Computed values

With PBE0-D3(BJ)/SMD//B3LYP-D4 with no outer waters, we obtain for the aqueous conversion of [RuO(HO2)2(O2)(H2O)] (trigonal bipyramidal, triplet, ligand bound by 3 O, protonated at O ×2) to [RuO(HO2)2(O2)(H2O)2] (octahedral, triplet, ligand bound by 3 O, protonated at O ×2) (balanced by liquid water; ligand, in any protonation state: peroxide) (remark: not checked against measurements; a ligand is largely a radical, so the oxidation state is only formal) a standard Gibbs free energy change at 25 °C of 17.6 kJ/mol. Calculations on P substituting for Ru at the Σ5 (210)[001] symmetric tilt grain boundary in CsCl-type RuAl (one solute atom per 1.19 nm²) with DFT (r2SCAN) (remark: not checked against measurements; the host has moments that may be an artifact) yield a Rice-Wang change in work of separation per solute atom, solute at its most stable site on either fracture surface (negative if embrittling) of -1.20 eV, a ΔW_sep per unit area with the solute on its preferred fracture surface, at the most stable site of -0.16 J/m^2 and a surface segregation energy from a substitutional site in bulk RuAl, solute at its most stable site on either fracture surface (negative if bound) of -3.88 eV.